At the r2SCAN level, PtV3C (R-3m, rhombohedral) shows a wavelength of the reflectance dip of 500 nm and a reflectivity at the bottom of the spectral dip of 50 %.